First-principles data

crystal; system; method; remark; initial-state O 1s core-level binding energy shift relative to the O average in the defect-free film [eV]; initial-state ΔBE(O 1s) vs. the same atom without the defect [eV]
melt-quenched amorphous InGaZnO4 (quench rate 270 K/ps); "O atom (bonded to 3 In and 1 Zn; 2.94 Å from the defect) at an O vacancy holding one H (charge -1; as H on metal; the missing O was bonded to 2 In and 2 Zn; nearest metals Zn at 1.9 Å, In at 2.0 Å, In at 2.5 Å, Zn at 2.8 Å and In at 3.5 Å)"; r2SCAN; "not checked against measurements; a learned potential made the glass; metals trap two of the electrons, and in HSE06 such forms are almost never as stable as charge +1; includes a lasting rearrangement of the glass; without the cell's charged background, about 0.2 eV higher per unit of positive charge; with the core hole its sign may differ"; -0.39; -0.34